Calculated properties

Compound & Space group & System & Functional & Remark & Result \\
\hline
Zn$_2$Sn$_3$MgO$_6$ & Cm & neutral vacant Sn site (site 1 of 3), 24-atom supercell, referenced to the pure elements & PBEsol+D3 & doubtful: it includes the strain energy of another functional's geometry & energy of formation 5.56 eV \\
hexagonal Ta$_2$N & P$\bar{3}$1m & (11$\bar{2}$0) surface plane, d$_{slab}$ = 5.3 Å & r2SCAN meta-GGA & - & avg. NN distance r$_{NN}$ 2.075 Å; z$_{max}$ − z$_{min}$ of the slab's atomic positions 3.985 Å; smallest interatomic separation 2.038 Å \\
ordered CaPdSn$_{0.5}$Ge$_{1.5}$ & Cm & - & DFT (PBEsol) & - & enthalpy of formation -0.67 eV atom⁻¹ \\
Pt$_2$Ir$_3$La & P6/mmm & neutral vacant La site, simulation box of 36 atoms & r2SCAN meta-GGA & - & electronic density of states near the Fermi level (within about 0.4 eV) 0.848 states/eV per atom \\
Al$_3$Cr & P6$_3$/mmc & (0001) surface plane, d$_{slab}$ = 4.5 Å & DFT-LDA & - & total magnetic moment per atom 0.00 μB per atom \\
V$_4$C$_2$PS & P$\bar{6}$m2 & (11$\bar{2}$0) surface plane, d$_{slab}$ = 7.6 Å & rMS-RPBEl & - & vacuum work function 4.85 eV \\
MoVSe$_3$Te & Imm2 & - & rev-vdW-DF2 & - & V/N 21.5 A^3/atom \\
ordered Cd$_{0.75}$Zn$_{0.25}$Se$_{0.5}$Te$_{0.5}$ & Pm & Cu atom occupying a Cd lattice site (site 2 of 3), 1 in every 12 substituted & HSE06 hybrid DFT & - & substitutional energy 1.91 eV \\
IrSr$_3$O$_6$ & R$\bar{3}$ & Cl atom occupying an O lattice site (site 1 of 2), 1 in every 24 substituted & HSE06 hybrid DFT & not the ground state & theoretical widest gap in the density of states around E$_F$ 1.282 eV; theoretical energy gap between occupied and unoccupied states 1.282 eV; cell spin magnetic moment 11 μB; highest spin moment of any atom 1.480 μB \\
Pt5Cu6Zn & Immm & - & PET-OMat-S (machine-learned potential) & - & bulk modulus B 176 GPa \\
ScYC$_3$N$_6$ & Cm & - & BLYP & doubtful & orientationally averaged effective hole mass (harmonic average) 1.377 m₀ \\
LiCuNb2Se6 & R3 & - & r2SCAN meta-GGA & doubtful & orientationally averaged effective hole mass (harmonic average) 0.431 m₀ \\
Li5CuO4 & P-1 & (100) surface, 6.6 Å film & HISS & - & VBM depth below vacuum 5.93 eV \\
Sr2CaO3 & P-3m1 & (10-10) surface, 12.3 Å film & HSE06 hybrid DFT & - & surface energy per unit area 1.62 J/m² \\
Sc4TiN4 & I4/m & - & PET-OMat-S (machine-learned potential) & - & G$_H$ 115.0 GPa; modulus of elasticity (Hill average) 279.5 GPa; C11 325.4 GPa; C12 88.94 GPa; C13 84.90 GPa; C33 302.0 GPa \\
VTa4NbC6 & P-3m1 & neutral V-on-Ta antisite (site 1 of 2), 48-atom cell & r2SCAN+SOC & - & electronic density of states near the Fermi level (within about 0.4 eV) 0.346 states/eV per atom \\